{"compound": "cubic TlRbCl2", "space_group": "Fm-3m, no. 225", "method": "r²SCAN", "ε∞": 3.62}
{"compound": "triclinic ZrSr2Si3O10", "space_group": "P-1, no. 2", "method": "r²SCAN", "ε∞": 3.29, "lowest optical phonon frequency ω_opt(Γ) [cm-1]": 76, "ω_max(Γ) with LO–TO splitting [cm-1]": 1038, "average frequency ω_avg of the polar lattice vibrations [cm-1]": 185}